{"formula": "ZnGa4Al4", "sg": "I4/mmm", "xc": "r2SCAN", "width of hyperbolic range [eV]": 0.00, "mean interband ε2 from 800 to 2500 nm": 79}